Relaxed structures from a DFT study of interstitial H in MgZn7Se8 (F-43m)

They can include metastable forms and reference structures, such as a clean host or a free molecule. Learned potentials proposed many of the starting structures, and made any amorphous part.

A periodic cell (HMg4Se32Zn28, charge -1), relaxed in DD-RSH-CAM:
65
Lattice="0 11.4043 0 -11.4043 0 0 0 0 11.4043" pbc="T T T"
Zn -2.918 2.886 0.018
Zn -0.022 5.703 0.02
Zn -8.514 8.497 0.007
Zn -2.868 8.589 0.011
Zn -5.746 11.38 0.009
Mg -5.531 5.482 0.24
Se -4.258 1.337 1.393
Se -7.399 4.286 1.437
H -4.435 4.345 1.371
Se -1.431 4.283 1.443
Se -10.025 7.165 1.439
Se -10.005 1.416 1.48
Se -4.261 7.27 1.499
Se -7.181 9.995 1.451
Se -1.454 9.973 1.463
Zn -5.352 3.308 2.412
Zn -2.915 5.708 2.842
Zn -8.505 0.092 2.927
Zn -0.021 2.859 2.867
Zn -8.659 5.733 2.906
Zn -5.744 8.605 2.888
Zn -0.013 8.592 2.882
Zn -2.873 11.385 2.884
Se -7.032 1.6 4.125
Se -1.448 1.427 4.297
Se -10.004 4.245 4.31
Se -7.164 7.14 4.293
Se -1.457 7.169 4.263
Se -9.964 10.011 4.292
Se -4.285 9.977 4.306
Se -4.261 4.331 4.384
Zn -8.503 2.799 5.634
Zn -0.007 0.006 5.721
Mg -5.793 0.072 5.653
Zn -2.876 2.84 5.74
Zn -5.747 5.717 5.746
Mg -0.011 5.737 5.736
Zn -8.569 8.573 5.736
Zn -2.865 8.561 5.715
Se -9.965 1.435 7.119
Se -7.18 4.276 7.135
Se -4.3 7.157 7.142
Se -1.431 9.982 7.149
Se -4.285 1.419 7.153
Se -1.455 4.26 7.152
Se -9.938 7.154 7.202
Se -7.142 9.961 7.169
Zn -5.746 2.836 8.523
Zn -0.015 2.846 8.537
Zn -2.869 5.713 8.536
Zn -2.866 0.011 8.572
Zn -8.515 5.72 8.633
Zn -5.749 8.517 8.612
Zn -0.01 8.551 8.58
Zn -8.569 11.396 8.559
Se -4.261 4.226 9.855
Se -7.163 1.432 9.992
Se -1.458 1.464 9.962
Se -10.025 4.287 9.963
Se -1.454 7.135 9.992
Se -9.937 9.93 9.977
Se -4.3 9.985 9.973
Se -7.048 7.048 10.082
Zn -8.66 2.819 11.395
Mg -0.013 11.395 11.394

A periodic cell (HMg4Se32Zn28, net moment 1 μB), relaxed in DD-RSH-CAM with forces of up to 0.30 eV/Å left:
65
Lattice="0 11.4043 0 -11.4043 0 0 0 0 11.4043" pbc="T T T"
Zn -8.553 2.836 0.017
Zn -2.873 2.854 0.035
Mg -5.692 5.707 0.005
Zn -0.003 5.732 0.049
Zn -2.834 8.556 0.01
Se -4.255 1.395 1.423
Se -7.133 4.245 1.441
Se -1.417 4.266 1.442
Se -9.942 7.119 1.433
Se -7.096 9.949 1.411
Se -1.422 9.958 1.438
Se -9.941 1.433 1.462
Se -4.226 7.139 1.451
Zn -5.653 2.855 2.809
Zn -11.397 8.518 2.817
Zn -8.523 11.371 2.834
Zn -11.393 2.834 2.86
Zn -8.538 5.675 2.855
Zn -2.837 5.69 2.868
Zn -5.676 8.532 2.853
Zn -2.825 11.391 2.854
Se -7.065 1.421 4.17
Se -9.937 9.899 4.213
Se -4.221 9.937 4.245
Se -1.411 1.418 4.293
Se -9.939 4.23 4.263
Se -4.26 4.261 4.277
Se -7.102 7.098 4.266
Se -1.425 7.139 4.251
Zn -8.438 2.842 5.606
Zn -0.003 11.289 5.608
Zn -2.851 2.838 5.723
Mg -11.383 5.694 5.708
Zn -5.694 5.673 5.707
Zn -8.523 8.52 5.696
Zn -2.828 8.537 5.701
Mg -5.675 11.389 5.684
Se -9.625 1.066 6.797
Se -7.123 4.252 7.134
Se -1.519 4.331 7.141
Se -4.267 7.12 7.106
Se -7.063 9.879 7.127
Se -1.409 9.966 7.131
Se -4.251 1.435 7.157
Se -9.936 7.14 7.153
H -10.571 2.165 7.736
Zn -2.84 11.397 8.549
Zn -5.695 2.835 8.566
Zn -8.55 5.686 8.559
Zn -2.889 5.739 8.575
Zn -11.385 8.536 8.555
Zn -5.656 8.513 8.563
Zn -8.436 11.286 8.574
Zn -0.204 3.08 8.758
Se -7.136 7.138 9.949
Se -7.125 1.414 9.982
Se -1.497 1.438 10.007
Se -4.255 4.248 9.965
Se -1.414 7.13 9.986
Se -9.937 9.942 9.954
Se -4.254 9.967 9.976
Se -9.96 4.338 10.058
Mg -11.38 0.008 11.39
Zn -8.535 8.535 11.4
Zn -5.685 11.388 11.397
